r2SCAN+rVV10 run on single adsorbed cobalt atom on (111)-oriented copper strained 3% in biaxial tension (remark: this method missed its lab check on metal adatoms) finished: energy change on adsorbing an isolated atom on the surface (negative if bound) = -3.111 eV
r2SCAN+rVV10 run on a single Cu adatom on W(110) with Pd in a quarter of its top layer (remark: this method missed its lab check on metal adatoms; the added element's arrangement is assumed) finished: energy change on adsorbing an isolated atom on the surface (negative if bound) = -3.899 eV